## Sr₂CaZn₃Sn₄ [C222, #21], Ba on the Sr site (BaSr), 1 in 6
optPBE-vdW results
electronic density of states near the Fermi level (within about 0.4 eV): 0.298 states/eV per atom

## In3Al2N4As [R3m], (11-20) surface, 7.0 Å film
HSEsol results
calculated E_g (direct): 0.875 eV

## Hg₂ZnTe₃ [I4̄m2, #119], (100) surface plane, 11.2 Å film
DFT (r2SCAN) results
calculated energy band gap: 0.9 eV

## MgZn3Cd2S2Se4 [Cm]
DFT (r2SCAN) results
conduction-band effective mass: 0.15 mₑ

## MgZrNi [P6̄2m, #189]
DFT-PBEsol results
volume: 17 Å^3/atom

## ScNi₆Ge₄ [P6̄m2, #187], Ga on the Ge site (GaGe) (9-fold site), 1 in 12
DFT-PBEsol results
electronic density of states near the Fermi level (within about 0.4 eV): 0.505 states/eV per atom

## BiAl3O6 [C2]
SevenNet-0 (machine-learned potential) results
ΔH_f: -2.5 eV/atom

## ZrIn₃, (100) slab, about 11 Å thick, with Pb for the outermost In
WC results
calculated energy band gap: 0.0 eV

## BeGePAs [Cc, #9], C on the P site (CP), 1 in 8
DFT-PBEsol results
calculated widest DOS gap near the Fermi level E_F: 0.519 eV
calculated E_LUMO − E_HOMO: 0.000 eV

## GeSi₂ [Amm2, #38], neutral Ge vacancy defect (VGe) (next to 1 Ge and 3 Si), 36-atom cell, Ge-rich
vdW-DF-C09 results
remark: doubtful: it includes the strain energy of another functional's geometry
E_form: 3.2 eV

## Ca₂Pd₃Bi [R3̄m, #166]
hybrid DFT (HSE06) results
electronic density of states near the Fermi level (within about 0.4 eV): 0.400 states/eV per atom
polycrystalline shear modulus in the Voigt-Reuss-Hill approximation: 26.92 GPa
E_VRH: 72.28 GPa
stiffness matrix element C11: 114.1 GPa
stiffness matrix element C12: 41.68 GPa
stiffness matrix element C13: 61.16 GPa

## Sc₃Bi₂Se [C2/m, #12], Mo on the Bi site (MoBi) (site 2 of 3), 1 in 12
DFT (LDA) results
electronic density of states near the Fermi level (within about 0.4 eV): 0.374 states/eV per atom

## Mg5Au6Ga [C2/m], neutral Mg-on-Au antisite (next to 6 Au, 1 Ga and 7 Mg), 24-atom cell, from the pure elements
DFT-PBEsol results
E_form: 0.6 eV

## CdZn2O3 [I-4m2], (100) surface, 5.0 Å film
r²SCAN+D4 results
VBM depth below vacuum: 5.6 eV

## NiCu₅Al₄ [Cm, #8], (010) surface plane, 8.1 Å film
DFT-PBEsol results
work function: 4.7 eV

## Ba₆O₅F [C2/m, #12], (010) surface plane, 5.8 Å film
hybrid DFT (HSE06) results
work function: 1.9 eV